Q: What does DFT (r2SCAN) give for niobium chromium boride (NbCrB4) (space group P6/mmm)?
A: The plasma energy is 3.85 eV, the root mean square (RMS) electron velocity on the Fermi surface is 4.43 ×10⁵ m/s, the electrical resistivity times electron MFP is 16.4 ×10⁻¹⁶ Ω m², the ωp,min is 3.58 eV, the Drude plasma energy (maximum over directions) is 3.98 eV and the product of resistivity and electron mean free path along the most favourable axis is 15.1 ×10⁻¹⁶ Ω m².

Task: estimate the DFT (r2SCAN) result for ScSn (space group Cmcm).
Answer: plasma energy 3.69 eV, root mean square (RMS) electron velocity on the Fermi surface 4.60 ×10⁵ m/s, electrical resistivity times electron MFP 17.8 ×10⁻¹⁶ Ω m², ωp,min 2.52 eV, Drude plasma energy (maximum over directions) 5.09 eV and product of resistivity and electron mean free path along the most favourable axis 9.28 ×10⁻¹⁶ Ω m²

Task: estimate the r2SCAN+rVV10 result for La2MgCoTe (space group P4/mmm).
Answer: bare conduction-electron plasma energy Ep 3.59 eV, smallest eigenvalue of the unscreened plasma frequency tensor 3.47 eV, lowest plasmon excitation energy 12.31 eV, absorptance averaged over the solar spectrum in the opaque limit 53 %, fraction of daylight transmitted by a 10-nm-thick film 40 % and width of the photon-energy range with hyperbolic dispersion 0.00 eV

Task: estimate the r2SCAN+rVV10 result for β-SnSe (space group Cmcm).
Answer: n(Sn 5s) per atom summed over filled states 1.8, tin 5s band centre (filled states only, valence band top at zero) -6.05 eV, n(Sn 5p) per atom summed over filled states 1.8, n(Se 4p) per atom summed over filled states 4.5 and selenium 4p band centre (filled states only, valence band top at zero) -3.05 eV

Task: estimate the r2SCAN+rVV10 result for Na2UPo3 (space group C2/m).
Answer: uranium 6d density of states at the Fermi energy per eV per uranium atom 0.066, uranium 5f density of states at the Fermi energy per eV per uranium atom 0.87 and polonium 6p density of states at the Fermi energy per eV per polonium atom 0.074

Q: What does DFT (r2SCAN) give for HfRuIrIn intermetallic (space group F-43m)?
A: The hafnium 5d density of states at the Fermi energy per eV per hafnium atom is 0.037, the ruthenium 4d density of states at the Fermi energy per eV per ruthenium atom is 0.16, the iridium 5d density of states at the Fermi energy per eV per iridium atom is 0.11, the indium 5s density of states at the Fermi energy per eV per indium atom is 0.00 and the indium 5p density of states at the Fermi energy per eV per indium atom is 0.019.

Q: What does r2SCAN+rVV10 give for Fr2CuAmCl6 (space group Fm-3m)?
A: The formation energy is -2.04 eV atom⁻¹.

Q: What does DFT (r2SCAN) give for barium scandium niobium oxide (Ba3Sc2NbO9) (space group P-3m1)?
A: The elastic modulus c11 is 250 GPa, the elastic modulus c12 is 89.8 GPa, the elastic modulus c13 is 95.9 GPa, the elastic modulus c33 is 257 GPa, the elastic modulus c44 is 90.8 GPa and the elastic modulus c14 is -4.6 GPa.

Q: What does DFT (r2SCAN) give for cesium potassium yttrium bromide (Cs2KYBr6) (space group P21/c)?
A: The r²SCAN bandgap excluding SOC is 4.97 eV.

Task: estimate the r2SCAN+rVV10 result for C8H12I2 (space group C2/c).
Answer: conduction-band density-of-states effective mass 3.0 m_e, NC (300 K) 1.3e+20 cm⁻³, energy separation to the next conduction band 0.00 eV, hole effective mass 2.8 m_e, valence-band density-of-states effective mass 2.8 m_e and effective density of states for holes at T = 300 K 1.2e+20 cm⁻³

Task: estimate the DFT (r2SCAN) result for LaRhPtGa2 intermetallic (space group P4/nmm).
Answer: width of the photon-energy range with hyperbolic dispersion 0.00 eV and mean imaginary dielectric constant ε₂ due to interband transitions at wavelengths of 800 to 2500 nm 40

Q: What does DFT (r2SCAN) give for cesium vanadium fluoride (CsVF6) (space group R-3m)?
A: The V NQCC (absolute value) is 0.070 MHz, the maximum vanadium nuclear quadrupole resonance (NQR) frequency is 0.015 MHz, the electric field gradient Vzz at F is 6.13 ×10²¹ V/m² and the asymmetry parameter of the electric field gradient at F is 0.11.